Simulation summary

When O on C's site next to Ti on Si's site in 4H-SiC (P63mc) (4H polytype, charge -1, spin 1/2, on the hexagonal site of C and the quasi-cubic site of Si, about Cs symmetry, nucleus: C with 3 Si at 1.84 to 1.85 Å and 1 Ti at 2.07 Å, 2.07 Å from the atom with the most spin, mean of 2 alike) is calculated with hybrid DFT (HSE06), the smallest-magnitude principal component of the carbon-13 HFC tensor is -8.17 MHz, the intermediate-magnitude principal value of the ¹³C hyperfine tensor is -10.4 MHz, the ¹³C hyperfine principal value Azz (largest in magnitude) is -12.8 MHz and the part of the ¹³C hyperfine constant a_iso due to core-electron spin polarization is 0.78 MHz. When a substitutional Pt dopant in C (carbon) (Fd-3m) (charge -2, spin 1, about C3v symmetry, nucleus: C with 4 C at 1.48 to 1.56 Å and 1 Pt at 2.52 Å, 2.52 Å from the atom with the most spin, mean of 3 alike) is calculated with hybrid DFT (HSE06) (remark: the ground state is unsure), the smallest-magnitude principal component of the carbon-13 HFC tensor is 6.48 MHz, the intermediate-magnitude principal value of the ¹³C hyperfine tensor is 6.84 MHz, the ¹³C hyperfine principal value Azz (largest in magnitude) is 8.41 MHz and the part of the ¹³C hyperfine constant a_iso due to core-electron spin polarization is 0.02 MHz.